Computed values

With DFT-r2SCAN, we obtain for DyTm$_{3}$O$_{6}$ (Ibca, no. 73) a bulk modulus B of 163 GPa.
Calculations on the (10$\bar{1}$2) La$_{2}$YO$_{3}$ surface (P$\bar{3}$m1, no. 164) with r2SCAN+rVV10 yield a surface energy of 1.10 J m-2.
With DFT-r2SCAN, we obtain for Li3SbTe3 (Pna21) a calculated minimum vertical gap between the valence and conduction bands of 1.83 eV and a calculated E$_{g}$ (with SOC) of 1.59 eV.
With DFT-r2SCAN, we obtain for the (100) Ba$_{2}$V$_{2}$Te$_{2}$O$_{11}$ surface (P2$_{1}$/m, no. 11) a surface energy of 0.52 J m-2.
Calculations on the (110) LiPrSiO$_{4}$ surface (I$\bar{4}$, no. 82) with DFT-r2SCAN yield a surface energy of 0.98 J m-2.
With DFT-PBEsol, we obtain for the (100) ScTiTaOs$_{4}$Al surface (P4/mmm, no. 123) a surface energy of 2.85 J m-2.
With DFT-r2SCAN, we obtain for interstitial He in Sc3Zr6C8 (P-3m1) a binding energy of a single interstitial He atom of -1.15 eV, a ΔV$_{rel}$(He_i) of 4.1 Å^3 and a change in total magnetic moment of the cell on adding one He atom of 0.00 μB.
With DFT-r2SCAN, we obtain for the (011) orthorhombic calcium hafnate surface (Pnma, no. 62) a VBM depth below vacuum of 6.04 eV.